Simulation summary

Al2PtRh in I4/mmm; r2SCAN; V/N 13.8 Å^3/atom
Se3TeZn4 in Pm-3m; AM05; V/N 19.5 Å^3/atom